DD-PBE0 on HSE06 geometries gives a C_Si-v_Si pair in elemental silicon (charge +1, spin 1/2, about C3v symmetry, nucleus: Si with 4 Si at 2.35 to 2.36 Å, 5.55 Å from the atom with the most spin, mean of 3 alike) (remark: sensitive to the k-mesh; the isotropic part lacks core polarization) an A_iso(²⁹Si) of -5.86 MHz and an A_dip(²⁹Si) (A∥ = A_iso + 2A_dip) of -1.86 MHz. HSE06 predicts that a Ge_Si-H_i pair in 4H-carborundum (4H polytype, charge 0, spin 1/2, on the quasi-cubic site of Si, about Cs symmetry, nucleus: Si with 4 C at 1.88 to 1.89 Å, 3.95 Å from the atom with the most spin) (remark: this charge is never the stable one; the isotropic part lacks core polarization) has an A_iso(²⁹Si) of -25.5 MHz and an A_dip(²⁹Si) (A∥ = A_iso + 2A_dip) of -3.74 MHz.